HSE12 run on monoclinic Ag2ZnSnSe3Te (Cm) finished: calculated smallest direct gap = 0.911 eV